First-principles data

compound	symmetry	case	method	shortest B-Pd distance [Å]	shortest B-Si distance [Å]
Pd2Si	P-62m, #189	B interstitial defect (B_{i}), alternative low-energy site, B coordinated by 6 Pd and 2 Si, host Si displaced off lattice sites, 1.06 Å from the nearest ideal Si site	DFT-r2SCAN	2.17	2.35